compound & space group & system & functional & remark & result \\
\hline
H transfer from adsorbed CH3CCHC to the Ni/Si-terminated NiSi(010) surface (unit cell with b < a < c) to give CH2CCHC* and H* & - & - & harmonic transition-state theory on r²SCAN+rVV10//rev-vdW-DF2 & the same calculation in rev-vdW-DF2 missed its lab check on barriers & 200 °C forward rate constant, log10(k/s⁻¹) 3.1; 300 °C forward rate constant, log10(k/s⁻¹) 4.8; 400 °C forward rate constant, log10(k/s⁻¹) 6.0; log₁₀(k_−1/s⁻¹), reverse step, per site with θ = 1 for each reacting adsorbate, T = 300 °C 5.5 \\
surface reaction Cu(acac)2(ads) + O(ads) → Cu(CH3C(O)CHC(CH2)O)(acac)(ads) + OH(ads) on Cu(111) & - & acac: acetylacetonate & harmonic transition-state theory on RPBE//rev-vdW-DF2 & the barrier may be too low, as DFT didn't follow the whole path; a lower minimum lies just before the saddle & log10 of the forward rate constant in site⁻¹ s⁻¹ at 200 °C and unit coverages 7.2; log10 of the forward rate constant in site⁻¹ s⁻¹ at 300 °C and unit coverages 8.1; log10 of the forward rate constant in site⁻¹ s⁻¹ at 400 °C and unit coverages 8.7 \\
aqueous cleavage of the Si-C bond of Si(OH)3-C2H5 (a cluster model of a low-k film, as made or after a plasma) by F⁻ & - & 1 M etchant, 3 more waters treated explicitly, associative channel & DLPNO-CCSD(T)/CBS//B3LYP-D4 plus ωB97M-V/SMD solvation & this method missed its lab check & Gibbs free energy of the reactant complex relative to the separated reactants at 25 °C 21.8 kJ/mol; Gibbs free energy of the first transition state (Si-F bond formation) relative to the separated reactants at 25 °C 60.6 kJ/mol; ΔG(separated reactants → intermediate adduct) at 25 °C 52.4 kJ/mol; free energy of the second transition state (Si–C bond breaking and hydrogen transfer) relative to the isolated reactants at 25 °C 172.4 kJ/mol; free energy of the product complex with respect to the isolated reactants at 25 °C -68.8 kJ/mol \\
GeAsSe & Pnna & H on Se's site, in the growth that favours it most, with chemical potentials relative to the elements of -0.71 eV for H and -0.5 eV for Se & r²SCAN+rVV10 with HSE06 band edges & not checked against measurements & formation energy at the VBM for charge state +1 1.27 eV; formation energy at the VBM for charge state 0 2.24 eV; formation energy at the VBM for charge state -1 3.50 eV; formation energy ΔEf with the Fermi level at the center of the bandgap 2.24 eV \\
the aqueous reaction HF + SiH3(GeH3) → GeH2F(SiH3) + H2 & - & undissociated molecules at 1 mol/L in pure water, no explicit solvent & LC-ωPBE-D3(BJ)/SMD//B3LYP-D4 & checked against only a few measurements; the continuum hydrates HF too weakly & reaction free energy at 25 °C -20.6 kJ/mol \\
Cl⁻ + SiH⁺ ion-pair channel of gas-phase SiHCl under electron impact & - & - & ωB97M-V//ωB97X-D3(BJ) & not checked against measurements & 0 K thermochemical threshold energy 8.65 eV \\
substitutional Ta on the Zr site in freestanding 1T-ZrSe2 monolayer & - & - & r²SCAN+rVV10 & such values missed their lab check & (1−/2−) defect level above the top of the valence band 1.18 eV; (1−/2−) defect level below the bottom of the conduction band -0.34 eV; ε(-1/-2) vs. vacuum -4.81 eV \\
intermediate of the gas-phase reaction MoOCl4 + Si(OSiH3)3 → MoCl4 + Si(O)(OSiH3)3 & - & doublet, with both the old and the new bonds; second reactant: a molecular model of an E′ centre, which is a threefold Si with an unpaired electron; surface modeled: silica & PW6B95-D3(BJ)//ωB97X-D3(BJ) & not checked against measurements & 298 K enthalpy referenced to the isolated reactants -355.0 kJ/mol \\
monoclinic HfO2 & - & O self-interstitial, charge -1, spin 1/2, about C1 symmetry, nucleus: O with 2 O at 2.03 to 2.30 Å and 3 Hf at 2.10 to 2.35 Å, part of the defect and with the most spin & r²SCAN on HSE06 geometries & this charge is never the stable one & ¹⁷O CQ -8.24 MHz; spin density integrated over the atom's Voronoi cell 0.575 electrons \\
self-trapped holes (a peroxide at charge +2) in amorphous In-Ga-Zn oxide (In:Ga:Zn = 1:2:1) & - & mean over sites at the top of the valence band & HISS & a learned potential made the glass; not checked against measurements, and a related check on crystals missed & (2+/0) defect level below the bottom of the conduction band 2.30 eV; (2+/0) defect level above the top of the valence band 1.37 eV \\
anatase TiO2 & - & vacancy on the Ti sublattice, charge -1, spin 1/2, about Cs symmetry, nucleus: O with 1 O at 1.31 Å and 2 Ti at 2.01 to 2.23 Å, 1.31 Å from the atom with the most spin & HSE & this charge is never the stable one; the state is in doubt & smallest-magnitude principal value of the ¹⁷O hyperfine tensor 31.1 MHz; intermediate-magnitude principal value of the ¹⁷O hyperfine tensor 38.0 MHz; principal component of A(¹⁷O) with the largest absolute value -192 MHz; core contribution to the ¹⁷O Fermi contact term 63.2 MHz \\
α-cristobalite SiO2(101) with 4.9 single silanols per nm² & - & C atom (in C6H16NSi; bonded to 3 H and Si; one of 2 alike) of the adsorbed product of the step O-H* + SiMe3(NEt2) → O-SiMe2(NEt2)* + CH4, coverage 0.61 per nm² & r²SCAN+rVV10 & the product may have lower forms & d_C-H 1.09 angstrom; d_C-Si 1.86 angstrom; height above the topmost non-hydrogen atom of the adsorbate-free surface 2.7 angstrom \\